DFT-PBE predicts that the (010) surface plane of MoSi₂C₃ [Imm2, #44] (19.3 Å thick film) has a work function of 5.2 eV.
DFT-PBE gives Mg2InSn [Cmmm] a bulk modulus B of 43 GPa.
DFT (LDA) gives K₂LiP [Cmcm, #63] an electron effective mass of 0.20 m_0.
DFT-PBEsol gives the (110) surface of Ca2Ti2MnO8 [C2/m] (15.6 Å film) an ionization potential (IP) of 5.4 eV.
PBE+D3(BJ) predicts that a freestanding sheet of HfSn₄S₁₀ [C2/m, #12] (1 monolayer) (remark: doubtful: the k-mesh, or the interpolation on it, may be too coarse) has a formation enthalpy of -0.7 eV per atom.
DFT-PBEsol predicts that the (001) surface plane of IrPd₂NiGe₂ [P-4m2, #115] (19.1 Å thick film) has a mean nearest-neighbour distance of 2.454 Å, a z_max − z_min of the slab's atomic positions of 16.94 Å and a minimum nearest-neighbour distance of 2.415 Å.
DFT-PBEsol predicts that the (11-20) surface plane of ordered Ga₀.₅Al₀.₅N [P3m1, #156] (4.7 Å thick film) has an EA of 3.9 eV.
WC predicts that C11b MoSi₂ has an electronic DOS in a window of about ±0.4 eV centered on the Fermi energy of 0.129 states/eV per atom.
PW91 gives a (100) film of Fe2Co5 (about 8 Å thick ({310} on the underlying cubic axes)) a net spin moment of 2.0 μB/atom.
PET-OMat-S+D3(BJ) (machine-learned potential) gives a freestanding sheet of WSTe [P6₃mc, #186] (2 monolayers) a cleavage energy Ecl of 0.7 J m-2.
optB88-vdW gives ordered Hf₀.₅Ti₀.₅O₂ [I-4m2, #119] (remark: doubtful: the cell and its end members may not have kept one structure) an E_mix (ref. TiO₂ and HfO₂, both I41/amd) of 26.46 meV per atom.
PET-OMAD-S+D3(BJ) (machine-learned potential) predicts that the (010) surface plane of ordered Sc₀.₇₅In₀.₂₅N [C2/m, #12] (6.4 Å thick film) has a specific surface energy of 3.0 J m-2.